Computed values

amorphous WO3, reaction W-O + H2S → W-SH + H-O of one molecule with one W-O bond, at one 1.7 Å bond picked for a low transition state, with the attacked W bonded to 4 O, and the leaving O to 1 W, in the product by r2SCAN+rVV10 (remark: a learned potential made the glass; other bonds change too; its cells are open ones, with large voids; the attacked bond doesn't fully break) -> distance from the attacked W to the leaving O 1.84 Å, distance from the attacked W to the molecule's S 2.71 Å, distance from the molecule's S to the transferred H 4.12 Å, distance from the leaving O to the transferred H 0.98 Å